We ran r2SCAN+rVV10 on YInI$_4$ (space group C2/m) and found that its density is 4.623 g/cm³, its mean distance to the nearest neighbour is 3.070 Å, its lattice constant a is 15.65 Å, its lattice constant b is 4.428 Å, its lattice constant c is 8.503 Å and its β of the conventional cell is 119.8 °.
We ran GGA-PBEsol on LaPdGaAl2 (space group Imm2) and found that its bulk modulus is 92 GPa.
When Ba$_2$H$_2$Br$_3$Cl (space group Pm) is calculated with N12, the hole mass (harmonic mean over directions) is 1.169 m_e, the highest zone-centre vibration of the computed cell is 4407 cm⁻¹ and the energy of mixing from BaHBr2 and BaHCl2 in the P2/m structure is 6.980 meV/atom.
When Ga$_2$At$_3$ (space group I4$_1$/amd) (-1.5% biaxial strain in the (110) plane) is calculated with GGA-PBEsol, the volume is 34.3 Å³ per atom.
We ran GGA-PBEsol on CsAuCdSe2 (space group Cmme) (+1.5% biaxial strain in the (001) plane, other dimensions held) and found that its calculated smallest direct gap is 2.048 eV.
We ran r2SCAN+rVV10+SOC on Ni$_5$AuSn$_6$ (space group R$\bar{3}$) (at 4 GPa) and found that its density of states within about 0.4 eV of the Fermi level is 0.430 states/eV per atom.
When iron dioxide (space group P4$_2$nm) (-0.8% uniaxial strain along [100]) is calculated with mTASK, the largest spin moment on one atom is 3.398 μB.
When TiTaAuC (space group R3m) is calculated with TM, the density of states within about 0.2 eV of the Fermi level is 0.356 states/eV per atom and the mean Fermi velocity is 2.537 10⁵ m/s.